formula  space group  method  remark  formation energy [eV/atom]
Co₄RuIrSc₂C₂  I4/mmm, No. 139  DFT (r2SCAN)  -  -0.3
Na₂CsSb  R3m, No. 160  hybrid DFT (HSE06)  -  -0.5
Cu₅Ag  P6̄2m, No. 189  WC  doubtful: it includes the strain energy of another functional's geometry  0.1
NiCoCeSb₂  P4/nmm, No. 129  DFT (PBEsol)  -  -0.6
Sn₃SSeTe  Cm, No. 8  MACE-MPA-0 (machine-learned potential)  -  -0.4
Mg₃AgFe₂  P4/mmm, No. 123  DFT (r2SCAN)  doubtful: it includes the strain energy of another functional's geometry  0.2
Mo₃NbC₄  Fmm2, No. 42  DFT (r2SCAN)  -  -0.2
Pb₂HgCa₄  R3̄m, No. 166  AM05  doubtful: it includes the strain energy of another functional's geometry  -0.6
BAlPSb  I2₁2₁2₁, No. 24  DFT (PBEsol)  -  0.0
LaO2  Fm-3m  MS1  doubtful: a missing or small moment may come from starting with too little spin, or none  -2.7
Sc4CSeS2  P-1  BLYP  doubtful: it includes the strain energy of another functional's geometry  -1.7
Ga₄InAu₂  C2/m, No. 12  DFT (r2SCAN)  doubtful: it includes the strain energy of another functional's geometry  0.0
IrCo₃Na₄Te₈  R3̄m, No. 166  r²SCAN+rVV10  -  -0.3
Zn₂NF  I4₁/amd, No. 141  SevenNet-l3i5 (machine-learned potential)  -  -0.8
VMoPt4  Pmmm  revTPSS  doubtful: it includes the strain energy of another functional's geometry  -0.5
Sn4TiS4Se6  P3m1  DFT (r2SCAN)  doubtful: it includes the strain energy of another functional's geometry  -0.6
GaNiPtIr  P4/nmm, No. 129  hybrid DFT (HSE06)  doubtful  -0.5
Sn2MgO3  P21/m  rev-vdW-DF2  -  -1.8
GeSiC  P3̄m1, No. 164  SevenNet-l3i5 (machine-learned potential)  doubtful: it includes the strain energy of another functional's geometry  0.2
VWTa₂Se₈  P3m1, No. 156  r²SCAN+rVV10  -  -0.8
Sc₃YO₆  R3̄, No. 148  DFT (PBEsol)  -  -3.6
MnLiCs₂I₆  P3̄m1, No. 164  DFT (r2SCAN)  -  -1.4
CuPd₂Pt₃  P3̄m1, No. 164  DFT-LDA  -  -0.1
AlAgU  P6₃/mmc, No. 194  DFT (r2SCAN)  -  -0.1
TiWSr₂O₆  C2/m, No. 12  hybrid DFT (HSE06)  -  -2.8
Ti₆C₂O  P4₂/mnm, No. 136  DFT-LDA  doubtful: it includes the strain energy of another functional's geometry  -1.2
Mn₅Ca₅O₁₃  P4/m, No. 83  DFT (PBEsol)  not the ground state  -2.3
Pd₂HfO₆  P3̄1m, No. 162  DFT (PBEsol)  -  -1.4
Ni₂PdCoFe₄  I4/mmm, No. 139  DFT (PBEsol)  -  0.0
PdBa₂Te  R3̄m, No. 166  hybrid DFT (HSE06)  -  -1.3
Pb₃P₄  P4̄3m, No. 215  PET-OMat-S (machine-learned potential)  -  0.4
Pd₂PtCuCo₂Si₆  Pm, No. 6  MACE-MPA-0 (machine-learned potential)  doubtful: the cells may differ in a second way, such as a distortion that only some of them made, so their differences needn't come from the stated change  -0.3